Simulation summary

ordered AgGa₀.₅Al₀.₅O₂ (space group C2/m), at 15 GPa by DFT (PBEsol) → lattice parameter a 11.47 Å, lattice constant b 2.829 Å, unit cell dimension c 4.933 Å, D_calc 7.827 g/cm³, average nearest-neighbor distance 2.027 Å, minimum first-shell distance around O 1.889 Å
KNa₂SbCl₆ (space group P4/m) by DFT (PBE) → lowest optical phonon frequency at Γ (imaginary shown as negative) -117.4 cm⁻¹